Simulation summary

pristine (0001) facet of β-phase Si3N4, surface N atom (bonded to 2 Si, and to Pt of the adsorbate; 0.3 Å below the adsorbate-free surface's top heavy atom) beside reacted Pt(MeCp)Me3 (split into C9H15Pt (on N and Si) and H (on N)), coverage 0.67 per nm² / r2SCAN ΔSCF on r2SCAN+rVV10 geometries (remark: its lab check passed, but had no case like this; the surface is metastable, as it has a lower form; other products may be lower) / N 1s binding energy (referenced to the vacuum level of the adsorbate-free surface, calibrated to one measured line) 401.71 eV / ΔEB(N 1s) relative to the substrate line -0.93 eV / initial-state N 1s chemical shift referenced to the substrate signal -0.64 eV / final-state contribution to the N 1s core-level shift relative to the substrate peak -0.29 eV
adsorbate-free cubic-phase TaN(100) with structural distortion, N atom (bonded to 2 C and Sn; N-C 1.45 Å, N-Sn 2.07 Å) of intact adsorbed Sn(NMe2)4, coverage 0.65 per nm² / r2SCAN ΔSCF on r2SCAN+rVV10 geometries (remark: its lab check passed, but had no case like this; the thin slab distorts; the surface is metastable, as it has a lower form; the slab is probably too thin, so it may be 0.4 eV off; at best metastable, as a reacted form is lower; the hole is probably overscreened in this small cell; a charge-transfer final state, so the main line may lie higher) / N 1s core-level binding energy relative to EF (calibrated against one experimental peak) 398.89 eV / ΔEB(N 1s) relative to the substrate line 0.46 eV / final-state contribution to the N 1s core-level shift relative to the substrate peak 1.50 eV
OH-terminated α-cristobalite SiO2(101) bearing 4.9 single Si–OH groups per square nanometer, N atom (in a molecule with no bond to the surface; bonded to 2 C and Si; accepting an H bond from O) of intact adsorbed SiH3(NMe2), coverage 0.61 per nm² / r2SCAN ΔSCF on r2SCAN+rVV10 geometries (remark: its lab check passed, but had no case like this) / N 1s binding energy (referenced to the vacuum level of the adsorbate-free surface, calibrated to one measured line) 404.77 eV
Ru(0001)-(1×1)-H with H in all fcc hollows, N atom (in a molecule with no bond to the surface; bonded to 2 C and Si) of intact adsorbed SiMe3(NEt2), coverage 0.99 per nm² / RPBE ΔSCF on r2SCAN+rVV10 geometries (remark: its lab check passed, but had no case like this; at best metastable, as a reacted form is lower; the hole is probably overscreened in this small cell) / N 1s core-level binding energy relative to EF (calibrated against one experimental peak) 397.68 eV